{"formula": "HgZn3S2Se2", "sg": "Pmm2", "xc": "HSE06 hybrid DFT", "calculated band gap E_g [eV]": 1.64}
{"formula": "Ga3Al2P4Sb", "sg": "Imm2", "case": "ε_biax = +4.5% in the (001) plane", "xc": "MN15", "calculated band gap E_g [eV]": 2.50}
{"formula": "Hf3NbN4", "sg": "Pmmm", "xc": "PBEsol+DMFT", "calculated band gap E_g [eV]": 0.00}
{"formula": "Ca4RuO6", "sg": "R-3c", "case": "uniaxial strain ∥ [0001]: -1.6%", "xc": "PBEsol+DMFT", "calculated band gap E_g [eV]": 0.54}
{"formula": "C12H12Br2Cl2AuN2", "sg": "P-1", "case": "uniaxial strain ∥ [100]: +2.4%", "xc": "HSE06+D3(BJ)", "calculated band gap E_g [eV]": 0.00}
{"formula": "TmCd3", "sg": "Pm-3m", "xc": "PBEsol+U", "calculated band gap E_g [eV]": 0.00}
{"formula": "MnGeTe3", "sg": "R-3", "case": "ferromagnetically ordered", "xc": "HSE06 hybrid DFT", "calculated band gap E_g [eV]": 0.00}
{"formula": "Li2BaPH", "sg": "Cmcm", "xc": "HSEsol", "calculated band gap E_g [eV]": 1.80}
{"formula": "C46H44N6O2", "sg": "P-1", "xc": "rev-vdW-DF2", "calculated band gap E_g [eV]": 0.83}
{"formula": "Hf3PtSe8", "sg": "P-1", "case": "chemically ordered, P-1", "xc": "r2SCAN0", "calculated band gap E_g [eV]": 1.55}
{"formula": "Sc4S3", "sg": "Cmmm", "case": "+2.25% shear strain between [010] and [100]", "xc": "r2SCAN meta-GGA", "calculated band gap E_g [eV]": 0.00}
{"formula": "manganese selenate (MnSeO4)", "sg": "Cmcm", "xc": "revTPSS", "calculated band gap E_g [eV]": 0.63}
{"formula": "sodium hydrogen selenide (NaHSe)", "sg": "Cc", "xc": "B3PW91", "calculated band gap E_g [eV]": 4.04}
{"formula": "InAl3AsSb3", "sg": "Pmm2", "xc": "HSE06 hybrid DFT", "calculated band gap E_g [eV]": 1.25}
{"formula": "Sr2Ga2Bi", "sg": "Cmmm", "case": "ε_biax = +2% in the (001) plane", "xc": "HSE06 hybrid DFT", "calculated band gap E_g [eV]": 0.00}
{"formula": "Ta4Pt5Pd", "sg": "P4/mmm", "case": "on the lattice of V4Pt5Pd", "xc": "HSE06 hybrid DFT", "calculated band gap E_g [eV]": 0.00}
{"formula": "InGa3AsSb3", "sg": "Amm2", "xc": "MN15", "remark": "doubtful: the k-mesh, or the interpolation on it, may be too coarse", "calculated band gap E_g [eV]": 0.43}
{"formula": "Zn6SSeTe4", "sg": "Cm", "xc": "HSE06 hybrid DFT", "calculated band gap E_g [eV]": 2.08}
{"formula": "Ta2Ir5Co", "sg": "Amm2", "xc": "HSE06 hybrid DFT", "calculated band gap E_g [eV]": 0.00}
{"formula": "HfRh3B", "sg": "Pm-3m", "xc": "r2SCAN meta-GGA", "calculated band gap E_g [eV]": 0.00}
{"formula": "C6Al2Cl10N2S4", "sg": "P-1", "case": "uniaxial strain ∥ [001]: +2%", "xc": "MS-PBEl", "calculated band gap E_g [eV]": 0.99}
{"formula": "Al2SSe2", "sg": "Cc", "xc": "HSE06 hybrid DFT", "calculated band gap E_g [eV]": 3.69}
{"formula": "La3Cd4", "sg": "Immm", "case": "on the lattice of La3Ga4", "xc": "GGA-PBEsol", "calculated band gap E_g [eV]": 0.00}
{"formula": "MnS6F2", "sg": "C2/m", "case": "-3.6% biaxial strain in the (010) plane", "xc": "M11", "remark": "doubtful: the k-points may have missed a band edge, or a crossing of bands", "calculated band gap E_g [eV]": 6.97}